At the r²SCAN level, a neutral oxygen vacancy in calcium aluminum titanium oxide Ca2AlTiO5 (Ima2) (O-rich chemical potentials) shows a ΔE_f of 6.25 eV.
According to r²SCAN, a neutral carbon vacancy in Ta3AlC2 MAX phase (C-rich chemical potentials) has a ΔE_f of 1.74 eV.
According to r²SCAN, a neutral tellurium vacancy in stannite-type Cu2HgSnTe4 (Te-rich chemical potentials) has a ΔE_f of 1.49 eV.
According to r²SCAN, a neutral Ga vacancy in ZrAuGa2 (P4/mmm) (Ga-rich) has a ΔE_f of 1.49 eV.